First-principles data

| formula | case | method | remark | result |
|---|---|---|---|---|
| 4H-carborundum | nearest-neighbor V_{C}–As_{Si} pair, 4H polytype, charge +1, on the C site with 4 Si at 1.88 to 1.90 Å and the Si site with 4 C at 1.89 to 1.90 Å | r2SCAN meta-GGA | such values missed their lab check; the frozen core may make Si's shifts 10 to 20% too large | initial-state Si 2p core-level binding-energy shift relative to the perfect crystal, averaged over 3 atoms 2.4 Å from the defect center 0.90 eV; initial-state Si 2p core-level binding-energy shift relative to the perfect crystal, averaged over 3 atoms 3.2 Å from the defect center 0.35 eV |
| amorphous InGaZnO4 | O atom (bonded to 2 In, 1 Ga and 1 Zn; 2.71 Å from the defect) at an O vacancy holding one H (charge -1; as H on metal; the missing O was bonded to 1 In, 1 Ga and 2 Zn; nearest metals Zn at 1.9 Å, Zn at 2.1 Å, In at 2.7 Å, Ga at 2.7 Å and Zn at 3.1 Å) | r2SCAN meta-GGA | not checked against measurements; a learned potential made the glass; metals trap two of the electrons, and in HSE06 such forms are almost never as stable as charge +1; without the cell's charged background, about 0.2 eV higher per unit of positive charge; with the core hole its sign may differ | O 1s XPS binding energy shift (initial-state approximation) referenced to the mean of all O sites in the defect-free film 0.05 eV; initial-state chemical shift of the O 1s XPS binding energy from the same atom's defect-free value 0.09 eV |